DFT results

amorphous Ta2O5 with 4.7 OH per nm², reaction O-H* + Hf(OtBu)4 → O-Hf(OtBu)3* + tBuOH (Hf(OtBu)4 = tetrakis(tert-butoxo)hafnium), 1.27 nm² cell, gas at 10 Pa; transition-state theory on ωB97M-V//r²SCAN+rVV10 (remark: r2SCAN+rVV10 missed its lab check on sticking probabilities; a higher saddle may lie on the way; a lower path may exist; crowded by its periodic images; one patch of a glass that a learned potential made; the slab has a lower form); Arrhenius activation energy of the reaction from the adsorbed state at 250 °C 0.19 eV; decadic logarithm of the rate coefficient in s⁻¹ for reaction out of the adsorbed state at 250 °C 10.0; log10 of the reverse rate constant in s⁻¹ at 250 °C 12.3; log10 of the reactive sticking coefficient at 250 °C 0.0
bare Ru(0001) surface, reaction [C2H5O]* + Ru(PhEt)(Et-chd) → [C2H5O]Ru(PhEt)* + Et-chd (Ru(PhEt)(Et-chd) = (1-ethyl-1,4-cyclohexadiene)(ethylbenzene)ruthenium) at a full inhibitor layer of ethanol (bound by EtOH → C2H5O* + ½ H2; 5.7 per nm²), less one molecule per cell,, 1.57 nm² cell, gas at 10 Pa; transition-state theory on r²SCAN+rVV10 (remark: not checked against measurements; from a constrained structure, not a true saddle; the true top may be higher; with estimated vibrations); Arrhenius activation energy of the reaction from the adsorbed state at 250 °C 2.76 eV; log10(A / s⁻¹) for the reaction from the adsorbed state at 250 °C 13.6; decadic logarithm of the rate coefficient in s⁻¹ for reaction out of the adsorbed state at 250 °C -13.0; log10 of the reactive sticking coefficient at 250 °C -26.8
amorphous Al₂O₃ with 7.2 OH/nm², reaction O-H* + Mo(NMe2)4 → O-Mo(NMe2)3* + HNMe2 (Mo(NMe2)4 = tetrakis(dimethylamido)molybdenum), 1.11 nm² cell, gas at 10 Pa; transition-state theory on r²SCAN+rVV10 (remark: this method missed its lab check on sticking probabilities; a lower path may exist; a lower, reacted state exists; a structure isn't fully relaxed; one patch of a glass that a learned potential made; the slab has a lower form); Arrhenius activation energy of the reaction from the adsorbed state at 250 °C 0.17 eV; log10(A / s⁻¹) for the reaction from the adsorbed state at 250 °C 12.6; decadic logarithm of the rate coefficient in s⁻¹ for reaction out of the adsorbed state at 250 °C 11.0; log10 of the reverse rate constant in s⁻¹ at 250 °C 11.7; log10 of the reactive sticking coefficient at 250 °C 0.0
amorphous HfO₂ with 6.7 OH/nm², reaction C4H10N* + H2O → BuNH2 + OH* at a full inhibitor layer of butylamine (bound by BuNH2 + OH* → C4H10N* + H2O; 4.2 per nm²), 1.19 nm² cell, gas at 10 Pa; transition-state theory on HSE06-D3(BJ)//r²SCAN+rVV10 (remark: r2SCAN+rVV10 missed its lab check on layers' densities and losses; a higher saddle may lie on the way; a lower path may exist; an unconfirmed saddle; one patch of a glass that a learned potential made; with estimated vibrations); Arrhenius activation energy of the reaction from the adsorbed state at 250 °C 1.11 eV; decadic logarithm of the rate coefficient in s⁻¹ for reaction out of the adsorbed state at 250 °C 5.0; log10 of the reverse rate constant in s⁻¹ at 250 °C 6.4; log10 of the reactive sticking coefficient at 250 °C -4.9
amorphous SiO2 with 4.1 OH per nm², carrying the product of O-H* + MoCp2H2 → O-MoH(C5H5)2* + H2, reaction MoH(C5H5)2* + H2 → MoH2(C5H5)2* + H* (with that H on an atom that held the fragment), 1.45 nm² cell, gas at 10 Pa; transition-state theory on rev-vdW-DF2//r²SCAN+rVV10 (remark: not checked against measurements; an approximate top, which may be no true saddle; one patch of a glass that a learned potential made; the precursor's own reaction is doubtful; the slab has a lower form); Arrhenius activation energy of the reaction from the adsorbed state at 250 °C 1.21 eV; decadic logarithm of the rate coefficient in s⁻¹ for reaction out of the adsorbed state at 250 °C 0.0; log10 of the forward turnover frequency in s⁻¹ at 250 °C, neglecting the reverse reaction -7.5
bare TiN(100), reaction TiCl4 → TiCl3* + Cl* at a full inhibitor layer of bis(dimethylamino)dimethylsilane (bound by SiMe2(NMe2)2 → SiC4H12N* + C2H6N*; 1.1 per nm²), 1.78 nm² cell, gas at 10 Pa; transition-state theory on rev-vdW-DF2//r²SCAN+rVV10 (remark: not checked against measurements; with estimated vibrations); Arrhenius activation energy of the reaction from the adsorbed state at 250 °C 0.33 eV; decadic logarithm of the rate coefficient in s⁻¹ for reaction out of the adsorbed state at 250 °C 9.9; log10 of the reverse rate constant in s⁻¹ at 250 °C 8.2; log10 of the forward turnover frequency in s⁻¹ at 250 °C, neglecting the reverse reaction 4.2
bare Cu(111) surface, reaction [C8H17S]* + Ru(EtCp)2 → EtCp* + [C8H17S]Ru(EtCp) (Ru(EtCp)2 = bis(ethylcyclopentadienyl)ruthenium) at a full inhibitor layer of 1-octanethiol (bound by OctSH → C8H17S* + ½ H2; 6.1 per nm²), less one molecule per cell,, 1.48 nm² cell, gas at 10 Pa; transition-state theory on rev-vdW-DF2//r²SCAN+rVV10 (remark: not checked against measurements; a higher saddle may lie on the way; an inhibitor lifts off the surface, over an unknown barrier; from a constrained structure, not a true saddle; includes a rearrangement of the surface; the top may be a constrained point on the way into the layer; with estimated vibrations); Arrhenius activation energy of the reaction from the adsorbed state at 250 °C 2.71 eV; decadic logarithm of the rate coefficient in s⁻¹ for reaction out of the adsorbed state at 250 °C -12.3; log10 of the reactive sticking coefficient at 250 °C -31.6
β-Si₃N₄(0001) with 6.0 OH/nm² and 6.0 NH/nm², reaction O-H* + Ru(EtCp)(dmpd) → O-Ru(EtCp)* + Hdmpd (Ru(EtCp)(dmpd) = (2,4-dimethylpentadienyl)(ethylcyclopentadienyl)ruthenium), 1.50 nm² cell, gas at 10 Pa; transition-state theory on ωB97M-V//r²SCAN+rVV10 (remark: r2SCAN+rVV10 missed its lab check on sticking probabilities; the slab has a lower form); Arrhenius activation energy of the reaction from the adsorbed state at 250 °C 1.26 eV; decadic logarithm of the rate coefficient in s⁻¹ for reaction out of the adsorbed state at 250 °C 0.5; log10 of the reverse rate constant in s⁻¹ at 250 °C 8.3; log10 of the reactive sticking coefficient at 250 °C -9.5
bare Mo(110) surface, reaction MoCl5 → MoCl4* + Cl* at a full inhibitor layer of pentanenitrile (bound by BuCN → C5H8N* + ½ H2; 2.6 per nm²), less one molecule per cell,, 1.54 nm² cell, gas at 10 Pa; transition-state theory on optB88-vdW//r²SCAN+rVV10 (remark: not checked against measurements; with estimated vibrations); Arrhenius activation energy of the reaction from the adsorbed state at 400 °C 0.23 eV; decadic logarithm of the rate coefficient in s⁻¹ for reaction out of the adsorbed state at 400 °C 11.5; log10 of the reverse rate constant in s⁻¹ at 400 °C 10.5; log10 of the forward turnover frequency in s⁻¹ at 400 °C, neglecting the reverse reaction 4.1
hydroxylated monoclinic ZrO2(-111), with 4.5 bridging OH per nm², reaction O-H* + HfCp(NMe2)3 → O-Hf(C5H5)(NMe2)2* + HNMe2 (HfCp(NMe2)3 = (cyclopentadienyl)tris(dimethylamido)hafnium), 1.33 nm² cell, gas at 10 Pa; transition-state theory on HSE06-D3(BJ)//r²SCAN+rVV10 (remark: r2SCAN+rVV10 missed its lab check on sticking probabilities; a lower, reacted state exists; includes a rearrangement of the surface); Arrhenius activation energy of the reaction from the adsorbed state at 250 °C 0.01 eV; decadic logarithm of the rate coefficient in s⁻¹ for reaction out of the adsorbed state at 250 °C 13.0
bare W(110) surface, reaction Ru(EtCp)2 → C14H17Ru* + H* (by C-H scission; Ru(EtCp)2 = bis(ethylcyclopentadienyl)ruthenium) at a full inhibitor layer of ethanol (bound by EtOH → C2H5O* + ½ H2; 6.7 per nm²), 1.48 nm² cell, gas at 10 Pa; transition-state theory on r²SCAN+rVV10 (remark: not checked against measurements; an unconfirmed saddle; with estimated vibrations); Arrhenius activation energy of the reaction from the adsorbed state at 250 °C 1.87 eV; log10(A / s⁻¹) for the reaction from the adsorbed state at 250 °C 12.6; decadic logarithm of the rate coefficient in s⁻¹ for reaction out of the adsorbed state at 250 °C -5.4; log10 of the reverse rate constant in s⁻¹ at 250 °C 9.3; log10 of the reactive sticking coefficient at 250 °C -18.5